{"formula": "monoclinic ordered InP0.2As0.8", "sg": "Cm", "xc": "DFT-PBEsol", "lattice constant a [Å]": 7.406, "lattice constant b [Å]": 4.278, "lattice constant c [Å]": 17.66}
{"formula": "hexagonal Li11Mg", "sg": "P-6m2", "xc": "DFT-PBEsol", "lattice constant a [Å]": 3.090, "lattice constant c [Å]": 29.85}
{"formula": "zinc-blende GaN", "sg": "F-43m", "measured": "a = 4.52 Å (3C, 298 K)", "xc": "DFT-PBE", "lattice constant a [Å]": 4.548}
{"formula": "orthorhombic Mg2InSn", "sg": "Cmmm", "case": "Pb substitutional on Mg, 6.25% Pb doping", "xc": "DFT-PBE", "lattice constant a [Å]": 6.677, "lattice constant b [Å]": 8.719, "lattice constant c [Å]": 3.345, "mean distance from the doped site to its 12 nearest neighbours [Å]": 3.329, "change in volume per atom [%]": 1.798}
{"formula": "monoclinic NaMg4LaBi4", "sg": "P2/m", "case": "Te substitutional on Bi (next to 2 La, 4 Mg and 1 Na), 12.5% Te doping", "xc": "DFT-PBEsol", "lattice constant a [Å]": 7.574, "lattice constant b [Å]": 4.797, "lattice constant c [Å]": 8.238, "mean distance from the doped site to its 7 nearest neighbours [Å]": 3.140, "change in volume per atom [%]": -0.455}
{"formula": "triclinic BiSb3Se3Te3", "sg": "P1", "case": "Cd substitutional on Sb (next to 2 Se and 4 Te), 1 of 9 replaced", "xc": "PBE+D3(BJ)", "lattice constant a [Å]": 4.177, "lattice constant b [Å]": 7.188, "lattice constant c [Å]": 10.01, "mean distance from the doped site to its 6 nearest neighbours [Å]": 3.003, "change in volume per atom [%]": -1.561}
{"formula": "orthorhombic AgTlTe", "sg": "Pnma", "case": "Cd substitutional on Tl, 12.5% Cd doping", "xc": "DFT (r2SCAN)", "lattice constant a [Å]": 8.918, "lattice constant b [Å]": 4.861, "lattice constant c [Å]": 7.901, "mean distance from the doped site to its 14 nearest neighbours [Å]": 3.560, "change in volume per atom [%]": 0.149}
{"formula": "monoclinic ordered Sn0.5Ge0.5Se0.25Te0.75", "sg": "Pm", "case": "Bi substitutional on Sn (8-fold site), 1 of 8 replaced", "xc": "r2SCAN+rVV10", "lattice constant a [Å]": 4.630, "lattice constant b [Å]": 4.216, "lattice constant c [Å]": 11.81, "mean distance from the doped site to its 8 nearest neighbours [Å]": 3.292, "change in volume per atom [%]": -0.529}
{"formula": "trigonal ordered Cd0.5Zn0.5Te", "sg": "P3m1", "case": "Al substitutional on Zn (site 3 of 3), 1 of 9 replaced", "xc": "DFT (r2SCAN)", "lattice constant a [Å]": 4.497, "lattice constant c [Å]": 22.05, "mean distance from the doped site to its 4 nearest neighbours [Å]": 2.726, "change in volume per atom [%]": 1.041}
{"formula": "orthorhombic Pb3ZrTi2O9", "sg": "Pmm2", "xc": "DFT-PBE", "lattice constant a [Å]": 3.954, "lattice constant b [Å]": 11.77, "lattice constant c [Å]": 4.627}
{"formula": "tetragonal ordered RbCl0.5Br0.5", "sg": "P4/mmm", "xc": "DFT-PBE", "lattice constant a [Å]": 4.098, "lattice constant c [Å]": 8.203, "density [g/cm³]": 3.451, "mean distance to the nearest neighbour [Å]": 3.531, "shortest distance between two atoms [Å]": 3.511}
{"formula": "hexagonal WVS4", "sg": "P-6m2", "case": "Sb substitutional on W, 1 of 4 replaced", "xc": "PBE+D3(BJ)", "lattice constant a [Å]": 3.229, "lattice constant c [Å]": 11.72, "mean distance from the doped site to its 6 nearest neighbours [Å]": 2.544, "change in volume per atom [%]": 4.188}
{"formula": "beta-MnO2", "sg": "P4_2/mnm", "measured": "a = 4.4, c = 2.87 Å (pyrolusite), density 5 g/cm³ (pyrolusite (beta, rutile type), approximate value)", "xc": "DFT-PBEsol", "remark": "not the ground state", "lattice constant a [Å]": 4.400, "lattice constant c [Å]": 2.845, "density [g/cm³]": 5.242, "mean distance to the nearest neighbour [Å]": 1.871, "shortest distance between two atoms [Å]": 1.871}
{"formula": "B1 LiCl", "case": "Zn substitutional on Li, 1 of 27 replaced", "xc": "DFT (r2SCAN)", "lattice constant a [Å]": 5.142, "mean distance from the doped site to its 6 nearest neighbours [Å]": 2.698, "change in volume per atom [%]": 1.714}
{"formula": "trigonal ordered PtSSe0.5Te0.5", "sg": "P3m1", "case": "P substitutional on Se, 1 of 4 replaced", "xc": "rev-vdW-DF2", "lattice constant a [Å]": 3.764, "lattice constant c [Å]": 9.648, "mean distance from the doped site to its 3 nearest neighbours [Å]": 2.430, "change in volume per atom [%]": -1.405}
{"formula": "monoclinic ordered W0.5Mo0.5Te2", "sg": "C2/m", "xc": "rev-vdW-DF2", "lattice constant a [Å]": 28.93, "lattice constant b [Å]": 3.540, "lattice constant c [Å]": 6.132, "density [g/cm³]": 8.552, "mean distance to the nearest neighbour [Å]": 2.731, "β of the conventional cell [°]": 102.2}